First-principles data

| Compound | Case | Theory | Remark | Result |
|---|---|---|---|---|
| slab model of the orthorhombic Pca21 ZrO₂ (100) surface (free-standing, 6 cation layers) | polar axis c, 1×2 cell, bare, doped with 1 Ba for Zr and 1 O vacancy per 51 Å² cell, dopants in the outermost cation layer | r2SCAN on r2SCAN+rVV10 geometries | not checked against measurements; the doped film is only metastable | E_sol(Ba) per Ba, rocksalt BaO absorbed, monoclinic ZrO₂ expelled -1.079 eV per Ba; change in E_vac(dopant side) − E_vac(far side) due to doping -1.75 eV |
| a free-standing (100) film of 6 cation layers cut from polar orthorhombic (Pca21) HfO2 | polar axis c, 1×2 cell, bare, doped with 1 Ba for Hf and 1 O vacancy per 51 Å² cell, dopants in the middle layers | PBEsol on r2SCAN+rVV10 geometries | not checked against measurements | E_sol(Ba) per Ba, rocksalt BaO absorbed, monoclinic HfO₂ expelled 1.482 eV per Ba; size of the change in the vacuum-level discontinuity caused by doping 0.86 eV |
| a free-standing (100) film of 7 cation layers cut from rock salt (Fm-3m) MgO | 3×3 cell, bare, doped with 1 Ba for Mg per 79 Å² cell, dopants in the outermost cation layer | one-shot HSE06 on r2SCAN+rVV10 orbitals and geometries | not checked against measurements | solution energy (taking up rock-salt BaO and giving off rock-salt MgO) -0.034 eV per Ba |